Task: estimate the rev-vdW-DF2 result for a two-dimensional crystal of Ge2SSe (P2_1/c) (1 layer).
Answer: conduction band minimum below the vacuum level 3.50 eV

Q: What does PBEsol give for Na2HgF4 (C2/m)?
A: The Debye temperature from elastic constants is 230.9 K.

Q: What does HSE06 give for Cs2O8IBr (I-4m2)?
A: The average electron effective mass is 0.76 m0.

Task: estimate the MS-B86bl result for TaNb2Mo3 (P2/m).
Answer: DOS near E_F (about ±0.4 eV) 0.715 states/eV per atom